Calculated properties

## CuAu-ordered In0.5Ga0.5P [P-4m2]
r2SCAN meta-GGA results
maximum polar LO phonon wavenumber: 368 cm-1
experimental value: In0.5Ga0.5P (R3m): zone-centre LO phonon = 380 cm⁻¹ (film, GaP-like LO mode, spontaneously ordered alloy, approximate, Raman scattering)

## rhombohedral Cd1 Ga1 S1 Sb1 [R3m], evaluated at temperature T = 600 K
r2SCAN+rVV10 results
median mean free path of heat carriers: 59 nm
v_median of heat-carrying phonons: 2.1 km s⁻¹
median phonon scattering time for heat-carrying modes: 26 ps